Calculated properties

With a collision-limit estimate on PBE0-D3(BJ), we obtain for the gas-phase reaction SbH2(OiPr) → SbH2 + OiPr (remark: not checked against measurements) a log10 of an upper bound on the high-pressure rate constant in s⁻¹ at 200 °C of -10.1, a log10 of an upper bound on the high-pressure rate constant in s⁻¹ at 300 °C of -5.1 and a log10 of an upper bound on the high-pressure rate constant in s⁻¹ at 400 °C of -1.7.